DFT results

- hexagonal TaRh3 (P63/mmc, no. 194): HSE06 (remark: doubtful: it includes the strain energy of another functional's geometry) formation energy from the elements -0.76 eV atom⁻¹
- trigonal Sr2PtSn6 (P-3m1, no. 164): r2SCAN formation energy from the elements -0.51 eV atom⁻¹
- orthorhombic Al4Sb3P (Imma, no. 74): LDA (remark: doubtful: it includes the strain energy of another functional's geometry) formation energy from the elements -0.16 eV atom⁻¹
- rhombohedral MgAu4CuAl2 (R-3m, no. 166): PBEsol formation energy from the elements -0.39 eV atom⁻¹
- La5Ag4 (C2/m): vdW-DF-cx (remark: doubtful: it includes the strain energy of another functional's geometry) formation energy from the elements -0.12 eV atom⁻¹
- cubic Mg2NH (Fd-3m, no. 227): HSE06 formation energy from the elements -0.56 eV atom⁻¹
- V6BC3 (C2/m): MACE-MPA-0 (machine-learned potential) formation energy from the elements -0.46 eV atom⁻¹
- rhombohedral Zr3O2 (R-3c, no. 167): MS1 (remark: doubtful: it includes the strain energy of another functional's geometry) formation energy from the elements -2.18 eV atom⁻¹